Calculated properties

Calculations on CsInO in Cmce with HSE06 yield a calculated band gap with spin-orbit coupling of 0.00 eV.